HSE06 gives a Ga–Ta defect pair (Ga$_{\mathrm{Hf}}$–Ta$_{\mathrm{Hf}}$) in monoclinic ordered Hf$_{0.5}$Zr$_{0.5}$O$_2$ (space group Pc, no. 7) (ordered arrangement of the alloy atoms) (remark: some electrons of Ga_Hf–Ta_Hf(-4) may be the host's own; the host may rearrange around Ga_Hf–Ta_Hf(-4)) a total magnetic moment in charge state -4 of 0 μB.
HSE06 gives a Li-on-Al substitution (Li$_{\mathrm{Al}}$) in corundum (alumina) (remark: the host may rearrange around Li_Al(+2)) a total magnetic moment in charge state +2 of 2 μB.